| Compound | Space group | System | Functional | Result |
|---|---|---|---|---|
| Fe3Si4 | No. 12 | magnetic ordering: ferromagnetic | SCAN | total magnetic moment per atom 0.7 μ_B/atom |
| Zr2O | No. 164 | - | mBEEF | cell volume per atom 16 Å^3/atom |